{"formula": "oxygen vacancy near the a-Hf0.5Zr0.5O2/a-SiO2 interface", "case": "0.3 Å into the amorphous Hf0.5Zr0.5O2 from interface 1, at a site bonded to 1 Si + 1 Zr", "xc": "hybrid DFT (HSE06)", "remark": "one site in one model; a lower structure may be missing; this method missed its lab check", "transition level above valence band of amorphous Hf0.5Zr0.5O2 (+2/0) [eV]": 3.26, "transition level below conduction band of amorphous Hf0.5Zr0.5O2 (+2/0) [eV]": 2.05, "transition level above valence band of amorphous SiO2 (+2/0) [eV]": 4.04, "transition level below conduction band of amorphous SiO2 (+2/0) [eV]": 3.43}
{"formula": "the gas-phase reaction Ti(nPr)(NMe2)3 → Ti(NMe2)3 + nPr", "xc": "a collision-limit estimate on r2SCAN-D4//PBE0-D3(BJ)", "remark": "not checked against measurements", "log10 of an upper bound on the high-pressure rate constant in s⁻¹ (200 °C)": -7.0, "log10 of an upper bound on the high-pressure rate constant in s⁻¹ (300 °C)": -2.3, "log10 of an upper bound on the high-pressure rate constant in s⁻¹ (400 °C)": 1.0}
{"formula": "Zn(C2H5)* + MoOF4* → Zn(C2H5)F* + MoOF3* on Mo(110)", "xc": "r2SCAN+rVV10//rev-vdW-DF2", "remark": "this method puts whole depositions too far uphill", "reaction energy (each species adsorbed separately) [eV]": -0.17}
{"formula": "gaseous MnF3⁻", "case": "sextet, anion of: manganese trifluoride", "xc": "ωB97X-D3(BJ)", "Hirshfeld charge on the Mn atom [e]": 0.36, "Hirshfeld charge on each F atom [e]": -0.45, "Hirshfeld spin population on the Mn atom": 4.69, "Hirshfeld spin population on each F atom": 0.10}
{"formula": "magnesium-doped Hf0.5Zr0.5O2 in the polar Pca2_1 phase, Mg on 9.38% of cation sites with compensating V_O on 4.69% of O sites", "case": "stress-free, one quasi-random Zr15Hf14Mg3O61 cell", "xc": "DFT (PBEsol)", "mean static permittivity (at fixed strain)": 26.5, "static permittivity along the long axis a (at fixed strain)": 21.5, "static permittivity along b (at fixed strain)": 26.4, "static permittivity along the polar axis c (at fixed strain)": 31.5}
{"formula": "N(CH3)2 adlayer on the Si-terminated C49-TiSi2(021) surface (a < c < b)", "case": "1.36 nm² cell", "xc": "rev-vdW-DF2", "work function (5.2 per nm²) [eV]": 3.41, "mean Bader charge per adsorbate (5.2 per nm²) [e]": -0.76, "work function (5.9 per nm²) [eV]": 3.19, "mean Bader charge per adsorbate (5.9 per nm²) [e]": -0.77}
{"formula": "the reaction iPr-amd* + HCOOH* → HiPr-amd* + HCOO* on Cu(111)", "case": "HiPr-amd: N,N'-diisopropylacetamidine, iPr-amd: N,N'-diisopropylacetamidinate", "xc": "rev-vdW-DF2", "remark": "this method missed its lab check", "activation barrier from the separately adsorbed reactants [eV]": 0.11}
{"formula": "ZnEt2 adsorbed on hydroxylated wurtzite ZnO(0001), with 5.6 bridging OH per nm²", "case": "coverage 0.92 per nm², reacted: split into ZnC2H5 (on O) and C2H5 (on Zn), 1 Zn-C bond opened", "xc": "ωB97M-V//r2SCAN+rVV10", "remark": "not checked against measurements; the slab has an unscreened polarization field; other products may be lower", "reactive adsorption energy from the gas (negative if exothermic) [eV]": -1.85}